Simulation summary

Q: What does r²SCAN+rVV10 give for Zn-Nb co-doped wurtzite GaN with 16.7% Zn and 8.33% Nb on the cation sites (σ = 0, single SQS configuration, Ga₃₆Zn₈Nb₄N₄₈)?
A: The effective coordination number of N is 3.9 and the mean bond length of N is 1.958 Å.

Q: What does r²SCAN+rVV10 give for Ca-Ti co-doped wurtzite GaN with 4.17% Ca and 4.17% Ti on the cation sites (σ = 0, single SQS configuration, Ga₄₄Ca₂Ti₂N₄₈)?
A: The effective coordination number of N is 3.9 and the mean bond length of N is 1.950 Å.

Task: estimate the r²SCAN+rVV10 result for Ga-doped wurtzite Al₀.₇₅Sc₀.₂₅N with Ga on 8.33% of cation sites ((0001) film, equibiaxial strain +3%, one SQS realization, cell contents Al₃₂Sc₁₂Ga₄N₄₈).
Answer: effective coordination number of N 3.8 and mean bond length of N 1.959 Å

Task: estimate the r²SCAN+rVV10 result for cubic zinc-blende GaN with 12.5% of the cations substituted by Ca and 12.5% by Zr (σ = 0, single SQS configuration, Ga₃₆Ca₆Zr₆N₄₈).
Answer: effective coordination number of N 3.7 and mean bond length of N 1.986 Å